| Compound | Symmetry | Case | Functional | Remark | Result |
|---|---|---|---|---|---|
| bare Cu(111) | - | band of the Cu-S stretch of S bonded to C and two Cu (mixed with the skeletal bend at S bonded to C and two Cu; skeletal bend at CH2 bonded to C and S; one mode per cell) at the reacting site after the step EtSH → SEt* + H* (EtSH dissociates at a bond to H), 0.9 nm² cell | PBEsol | such values missed their lab check in r2SCAN+rVV10; the product may have lower forms | harmonic wavenumber 350 cm-1 |
| SiCl3OC(CH3)(CHC(CH3)(O)) on CoSi2(111), Si termination | - | - | optB88-vdW//rev-vdW-DF2 | the same calculation in rev-vdW-DF2 missed its lab check on binding energies; a lower, chelated state may have been missed | harmonic free energy of adsorption at 10 Pa (200 °C) 0.23 eV; harmonic free energy of adsorption at 10 Pa (300 °C) 0.55 eV; harmonic free energy of adsorption at 10 Pa (400 °C) 0.86 eV |
| Mg-doped polar orthorhombic Hf0.5Zr0.5O2 (Pca2₁) with Mg on 6.25% of cation sites and charge-compensating vacancies on 3.12% of O sites | - | (001) layer strained biaxially by +2%, random alloy modelled by a single Hf15Zr15Mg2O62 SQS, no domain walls, long axis as 1 and polarization direction as 3, fluorite taken as the nonpolar reference | LDA | not checked against measurements | piezoelectric constant d33,f of a clamped film (along its normal) -4.05 pm/V |
| SiC | P63mc | recoiling Si atom, 4H polytype, on one of the polytype's inequivalent sites, bonded to 4 C, 192-atom cell at 0 K, kicked about 3° off [10-10], 17° from pointing at a bonded neighbour, on a line that passes 0.5 Å from the C atom 1.8 Å ahead, one trajectory after a recoil of 24.8 eV | RPBE on r²SCAN geometries | not checked against measurements | energy stored in the relaxed damage 5.96 eV |
| a-Si:H (10% H, H12Si108 cell) | - | reaction Si-H + H2O → Si-OH + H2 of one molecule with one Si-H bond, at one 1.5 Å bond picked for a low transition state, with the attacked Si bonded to H at 1.50, Si at 2.30, Si at 2.32 and Si at 2.32 Å, and the leaving H to 1 Si | rev-vdW-DF2 on r²SCAN+rVV10 geometries | not checked against measurements; a learned potential made the glass; some cells of the glass have a lower form | energy of the molecule beside the bond before it reacts (relative to the free gas and the empty glass) -0.48 eV |
| surface step Al(CH3)2* + IrCl(CO)3* → Al(CH3)2Cl* + Ir(CO)3* on the Al/Ir-terminated (110) face of IrAl | - | - | harmonic transition-state theory on r²SCAN+rVV10//rev-vdW-DF2 | the same calculation in rev-vdW-DF2 missed its lab check on barriers | log10 of the forward rate constant in s⁻¹ (200 °C, per site at unit coverages) 7.0; log10 of the forward rate constant in s⁻¹ (300 °C, per site at unit coverages) 8.1; log10 of the forward rate constant in s⁻¹ (400 °C, per site at unit coverages) 8.8; log10 of the backward rate constant in s⁻¹ (300 °C, per site at unit coverages) 1.0 |
| Sc-doped wurtzite AlN with Sc on 41.7% of cation sites | - | (0001) film, biaxial strain ε = +2%, one quasi-random cation arrangement in an Al28Sc20N48 cell | LDA | not checked against measurements | static permittivity perpendicular to c (at fixed strain) 10.48; static permittivity along c (at fixed strain) 21.69 |
| gas-phase ion-pair dissociation e⁻ + MoSCl → MoCl⁺ + S⁻ + e⁻ | - | - | r²SCAN-D4//ωB97X-D3(BJ) | not checked against measurements | thermochemical threshold energy at 0 K 10.70 eV |